Q: What does binary-encounter-Bethe (BEB) theory on G0W0 levels//ωB97X-D3(BJ) give for gaseous Al(OH)(Me-amd)2 (name: bis(N,N'-dimethylacetamidinato)(hydroxo)aluminium) (remark: not checked against measurements)?
A: The Maxwellian EII rate coefficient at kT_e = 2 eV is 1.3e-15 m³/s, the Maxwellian EII rate coefficient at kT_e = 3 eV is 8.9e-15 m³/s, the Maxwellian EII rate coefficient at kT_e = 5 eV is 5.2e-14 m³/s and the Maxwellian EII rate coefficient at kT_e = 10 eV is 2.6e-13 m³/s.

Q: What does r2SCAN on HSE06 geometries give for a strontium-on-zirconium substitution adjacent to a chlorine-on-oxygen substitution in m-zirconia (charge -2, spin 1/2, on the O site with 3 Zr at a mean 2.09 Å, about C1 symmetry, nucleus: Zr with 6 O at 2.03 to 2.30 Å and 1 Cl at 2.49 Å, with the most spin)?
A: The ∫(ρ↑ − ρ↓) dV over the atom's Voronoi cell is 0.360 electrons.

Task: estimate the HISS result for a Se vacancy near the interface of amorphous Al<sub>2</sub>O<sub>3</sub> on monolayer WSe<sub>2</sub> (interface 1, 1.6 Å deep in the monolayer WSe<sub>2</sub>) (remark: one site in one model; one charge is only metastable; includes a wider rearrangement of the stack; the same calculation in HSE06 missed its lab check).
Answer: trap level E<sub>t</sub>(-1/-2) measured from E<sub>V</sub> of the WSe<sub>2</sub> monolayer 1.93 eV

Task: estimate the hybrid DFT (HSE06) result for a Ga dangling bond with two Sb and one O back-bond near the Al<sub>2</sub>O<sub>3</sub>/Ga-terminated GaSb(001) interface (interface 1 (cation-terminated upper (001) face of GaSb under Al<sub>2</sub>O<sub>3</sub>), 0.0 Å into GaSb) (remark: one site in one model; a metastable level; this method failed its lab check on Si and SiC).
Answer: (0/-1) charge transition level above the VBM of amorphous Al<sub>2</sub>O<sub>3</sub> 3.36 eV and CTL (0/-1) depth below the a-Al<sub>2</sub>O<sub>3</sub> CBM 2.08 eV